Task: estimate the harmonic transition-state theory on optB88-vdW//rev-vdW-DF2 result for the MoF6 + B → MoF5 + BF reaction with all species adsorbed on Mo(110) (remark: the same calculation in rev-vdW-DF2 missed its lab check on barriers; an adsorbed state has a lower form, perhaps behind a barrier; further bonds break past the saddle).
Answer: log10 of the forward rate coefficient in s⁻¹ per surface site at 200 °C, for unit coverages of the reactants 4.1, log10 of the forward rate coefficient in s⁻¹ per surface site at 300 °C, for unit coverages of the reactants 5.7 and log10 of the forward rate coefficient in s⁻¹ per surface site at 400 °C, for unit coverages of the reactants 6.9

Q: What does harmonic transition-state theory on r²SCAN+rVV10//rev-vdW-DF2 give for decomposition of adsorbed Ru(CH2CHCH2)(CH2CHCH) to adsorbed Ru(CH2CHCH2) and adsorbed CH2CHCH on the Ru(0001) surface (remark: the same calculation in rev-vdW-DF2 missed its lab check on barriers)?
A: The log10 k_fwd (s⁻¹) at 200 °C is 7.3, the log10 k_fwd (s⁻¹) at 300 °C is 8.5, the log10 k_fwd (s⁻¹) at 400 °C is 9.3 and the common logarithm of the rate constant of the back reaction in s⁻¹ per site, at 300 °C and unit coverages is 8.7.